First-principles data

| formula | system | functional | remark | final-state energy relative to the isolated neutral passivated site and gas-phase HF [eV] |
|---|---|---|---|---|
| silicon dangling bond with two O back-bonds and one Si back-bond near the SiO2/Si(111) interface | 1.4 Å into the amorphous SiO2 from interface 1, total charge 0, reaction: Si-H + HF → Si-F + H2 | r2SCAN+rVV10 | one path at one site in one model; the products have a lower arrangement; not checked against measurements | -1.25 |